Computed values

| formula | system | method | remark | log10 of the desorption rate constant in s⁻¹ at 200 °C | log10 of the desorption rate constant in s⁻¹ at 300 °C | log10 of the desorption rate constant in s⁻¹ at 400 °C |
|---|---|---|---|---|---|---|
| SiI₄ on CsCl-structured RuSi(110), mixed Ru/Si termination | - | detailed balance with unit sticking on r2SCAN+rVV10//rev-vdW-DF2 | the same calculation in rev-vdW-DF2 missed its lab check on binding energies; a pose with a barely broken bond is lower; some starts fell apart, so it may be short-lived | 2.7 | 5.1 | 6.7 |
| PH3 adsorbed on Cu(111) | - | detailed balance with unit sticking on optB88-vdW//rev-vdW-DF2 | the same calculation in rev-vdW-DF2 missed its lab check on binding energies | 7.5 | 8.7 | 9.5 |
| cyclo-CH(CH₂CH₃)CH₂CH₂CH₂CH₂CH₂ adsorbed on Ru(101̄1) | - | detailed balance with unit sticking on rev-vdW-DF2 | this method missed its lab check on binding energies | 6.2 | 8.0 | 9.2 |
| MoO2(acac)2 adsorbed on Mo(111) | acac: acetylacetonate | detailed balance with unit sticking on optB88-vdW//rev-vdW-DF2 | the same calculation in rev-vdW-DF2 missed its lab check on binding energies; some starts fell apart, so it may be short-lived | -50.6 | -37.8 | -28.9 |
| cyclo[CH₂CH₂CH₂CH₂CH₂CH₂] adsorbed on Si-terminated C54-TiSi₂(111) | - | detailed balance with unit sticking on optB88-vdW//rev-vdW-DF2 | the same calculation in rev-vdW-DF2 missed its lab check on binding energies | 9.9 | 10.7 | 11.3 |
| adsorbed AlCl on Rh(111) | - | detailed balance with unit sticking on r2SCAN+rVV10//rev-vdW-DF2 | the same calculation in rev-vdW-DF2 missed its lab check on binding energies; the slab's lower magnetic state isn't used | -24.6 | -17.6 | -12.7 |
| CH3N(CH3)CHCH2 adsorbed on Al/Ni-terminated NiAl(110) | - | detailed balance with unit sticking on r2SCAN+rVV10//rev-vdW-DF2 | the same calculation in rev-vdW-DF2 missed its lab check on binding energies | 6.8 | 8.8 | 10.2 |
| SiH3OC(CH3)(CHC(CH3)(O)) adsorbed on Si-terminated MnP-type RhSi(011) (axes b < a < c) | - | detailed balance with unit sticking on optB88-vdW//rev-vdW-DF2 | the same calculation in rev-vdW-DF2 missed its lab check on binding energies; a lower, chelated state may have been missed | -2.6 | 1.2 | 3.9 |
| SiBrCl₃ adspecies on the Si termination of NbSi₂(101̄2) | - | detailed balance with unit sticking on optB88-vdW//rev-vdW-DF2 | the same calculation in rev-vdW-DF2 missed its lab check on binding energies | 11.3 | 12.1 | 12.7 |
| Al(CH₃)I₂ adspecies on the Al termination of Al₃Ta(110) | - | detailed balance with unit sticking on RPBE//rev-vdW-DF2 | the same calculation in rev-vdW-DF2 missed its lab check on binding energies | 5.8 | 7.8 | 9.2 |
| CH₃CH(CH₃)NCCH₂ adspecies on the Si termination of NiSi₂(111) | - | detailed balance with unit sticking on optB88-vdW//rev-vdW-DF2 | the same calculation in rev-vdW-DF2 missed its lab check on binding energies | -3.8 | 0.2 | 3.0 |
| Hacac* on Ir(211) | Hacac: acetylacetone (enol) | detailed balance with unit sticking on optB88-vdW//rev-vdW-DF2 | the same calculation in rev-vdW-DF2 missed its lab check on binding energies | -4.5 | -0.5 | 2.4 |